Calculated properties

According to r²SCAN with spin–orbit coupling, Hf7Sr2O16 [R-3, No. 148] has a spin splitting ΔE_VB of 0.00 meV, a valence-band spin-splitting strength α_v of 0.00 eV Å, a conduction-band spin splitting of 0.00 meV and a conduction-band spin-splitting constant α of 0.00 eV Å.

According to r²SCAN with spin–orbit coupling, Zr2PdPtSn2 [Pm] has a spin splitting ΔE_VB of 0.00 meV, a conduction-band spin splitting of 12 meV and a conduction-band spin-splitting constant α of 0.21 eV Å.

According to r²SCAN with spin–orbit coupling, ScBiSe3 [P21/m, No. 11] has a spin splitting ΔE_VB of 0.00 meV, a valence-band spin-splitting strength α_v of 0.00 eV Å, a conduction-band spin splitting of 0.00 meV and a conduction-band spin-splitting constant α of 0.00 eV Å.

According to r²SCAN with spin–orbit coupling, TcK3Rb2O6 [C2/m, No. 12] has a spin splitting ΔE_VB of 0.00 meV, a valence-band spin-splitting strength α_v of 0.00 eV Å, a conduction-band spin splitting of 0.00 meV and a conduction-band spin-splitting constant α of 0.00 eV Å.

According to r²SCAN with spin–orbit coupling, AuLiF2 [R-3m, No. 166] has a spin splitting ΔE_VB of 0.00 meV, a valence-band spin-splitting strength α_v of 0.00 eV Å, a conduction-band spin splitting of 0.00 meV and a conduction-band spin-splitting constant α of 0.00 eV Å.

According to r²SCAN with spin–orbit coupling, La10S19 [P42/n, No. 86] has a spin splitting ΔE_VB of 0.00 meV, a valence-band spin-splitting strength α_v of 0.00 eV Å, a conduction-band spin splitting of 0.00 meV and a conduction-band spin-splitting constant α of 0.00 eV Å.

At the r²SCAN with spin–orbit coupling level, BiCaNa [P-62m, No. 189] shows a spin splitting ΔE_VB of 0.00 meV and a conduction-band spin splitting of 0.00 meV.

At the r²SCAN with spin–orbit coupling level, MgBa2Br6 [P21/c, No. 14] shows a spin splitting ΔE_VB of 0.00 meV, a valence-band spin-splitting strength α_v of 0.00 eV Å, a conduction-band spin splitting of 0.00 meV and a conduction-band spin-splitting constant α of 0.00 eV Å.